First-principles data

With HSE06 on r2SCAN+rVV10 geometries, we obtain for a vacancy of O at the 180° domain wall on (010) in polar orthorhombic (Pca21) Hf0.5Zr0.5O2 (with the tetragonal pattern kept and the polar layers in register, cations ordered in planes that alternate along c, charge +1, defect at (0.25, 0.75, 0.25) of the non-polar parent's cell, 3-fold O site, one defect per 53 Å² of wall, wall moving with oxygen staying in its cation tetrahedron) (remark: not checked against measurements; the wall slides freely from some places; uncorrected for its images' field, which can attract the wall) an overall energy barrier for the domain wall to pass the defect, easier direction of 0.255 eV and an Ea for domain-wall motion past the defect (overall, hard direction) of 0.281 eV.
With r2SCAN+rVV10, we obtain for a double Sc-for-Al substitution, as a pair, at the (11-20)-plane 180° domain wall in wurtzite AlN (armchair IDB, pair at (0.333, 0.667, 0) and (-0.333, 0.333, -0.5) of nonpolar parent cell, total charge 0, DW area 107 Å²/pair, moving DW kept flat) (remark: not checked against measurements) an overall energy barrier for the domain wall to pass the defect, easier direction of 2.152 eV, an Ea for domain-wall motion past the defect (overall, hard direction) of 2.171 eV and a domain-wall propagation barrier in the absence of the defect, at equal wall area of 2.042 eV.
Calculations on Y substituting for Hf paired with an O vacancy at the 180° domain wall on (010) in polar orthorhombic (Pca2₁) HfO2 (no sign change of the tetragonal X2⁻ mode, polar layers in register, net charge +1, defect at fractional positions (0, 0, 0) and (0.25, -0.25, 0.25) of the nonpolar parent, O site with CN = 3, wall area 53 Å² per defect, wall migration by the shift-inside path (O stays in its cation tetrahedron)) with r2SCAN+rVV10 (remark: not checked against measurements; the wall slides freely from some places; uncorrected for its images' field, which can attract the wall) yield an overall energy barrier for the domain wall to pass the defect, easier direction of 0.763 eV and an Ea for domain-wall motion past the defect (overall, hard direction) of 0.906 eV.
Calculations on the F_O defect at a head-to-tail 90° (101) domain wall in tetragonal PbTiO3 (charge state +1, defect at fractional coordinates (0.5, 0.5, 0) of the nonpolar parent cell, one defect per 89 Å² of domain wall) with r2SCAN+rVV10 (remark: not checked against measurements; the periodic cell distorts the wall's potential step; uncorrected for its images' field, which can attract the wall; a lower bound) yield an overall energy barrier for the domain wall to pass the defect, easier direction of 0.267 eV and an Ea for domain-wall motion past the defect (overall, hard direction) of 0.279 eV.
Calculations on Al in place of Zr paired with a vacancy of O at the 180° domain wall on (100) in polar orthorhombic (Pca21) ZrO2 (with the tetragonal pattern reversed and the polar layers in register, charge +1, defect at (0, 0, 0) and (-0.25, -0.25, 0.25) of the non-polar parent's cell, 3-fold O site, one defect per 51 Å² of wall, wall moving with oxygen crossing the cation plane) with HSE06 on r2SCAN+rVV10 geometries (remark: not checked against measurements; the wall slides freely from some places; uncorrected for its images' field, which can attract the wall) yield an overall energy barrier for the domain wall to pass the defect, easier direction of 0.812 eV and an Ea for domain-wall motion past the defect (overall, hard direction) of 1.011 eV.